Within GW (G0W0@PBE), rutile germania [P42/mnm] (-2% biaxial strain in the (001) plane) is found to have a computed bandgap of 3.36 eV. Measurements on unstrained GeO2 (rutile, P42/mnm) find a band gap of 4.68 eV.
Within LDA, beta-tridymite silicon dioxide (-3% uniaxial strain along [1-100]) is found to have a computed bandgap of 6.51 eV. When unstrained SiO2 (phase not stated) is measured, the band gap is 8.8 eV (approximate value).